Simulation summary

r²SCAN-D4/SMD//B3LYP-D4 run on Zr-O bond cleavage in Zr(OH)3-OZr(OH)3 by (COOH)2(aq), with Zr(OH)3-OZr(OH)3 as a model cluster for ZrO2, 3 added explicit waters, c(etchant) = 1 mol/L, via initial addition of the new group to the metal (remark: this method missed its lab check; the change with temperature is unreliable; the metal has fewer neighbors than in many solids, so may react far more easily than its film; the metal may hold too few waters; ωB97M-V's barriers on metals are below measured ones; forms with a further bridge, which can be much lower, were left out) finished: log10 of the Eyring rate per bond in s⁻¹ (80 °C, 1 mol/L of etchant) = 5.7
ωB97M-V/C-PCM//B3LYP-D4 run on wet-etch step in which aqueous OH⁻ breaks the Ge-Si bond of the SiGe cluster model Ge(SiH3)(OH)F-SiH3, associative attack at 1 molar etchant, with 3 more water molecules included explicitly (remark: this method missed its lab check; the change with temperature is unreliable; ωB97M-V's barriers for Ge and SiGe are far above those from measured etch rates) finished: log10 of the Eyring rate per bond in s⁻¹ (80 °C, 1 mol/L of etchant) = 0.0
PBE0-D3(BJ)/SMD//B3LYP-D4 run on aqueous cleavage of the Si-N bond of Si(OPO(OH)2)(OH)2-NHSiH3 (a cluster model of nitride in phosphoric acid) by H2PO4⁻, associative attack at 1 molar etchant, with 3 more water molecules included explicitly (remark: this method missed its lab check; the change with temperature is unreliable; ωB97M-V's Si-N barriers are far below those from measured etch rates) finished: log10 of the Eyring rate per bond in s⁻¹ (80 °C, 1 mol/L of etchant) = 7.0, log10 of the Eyring rate per bond in s⁻¹ (160 °C, 1 mol/L of etchant) = 7.9
PBE0-D3(BJ)/SMD//B3LYP-D4 run on aqueous OH⁻-induced Si–Si bond cleavage in SiF3–SiH2CH3, a cluster model for Si:C, associative attack at 1 molar etchant, with 3 more water molecules included explicitly (remark: this method missed its lab check; the change with temperature is unreliable) finished: log10 of the Eyring rate per bond in s⁻¹ (80 °C, 1 mol/L of etchant) = -1.1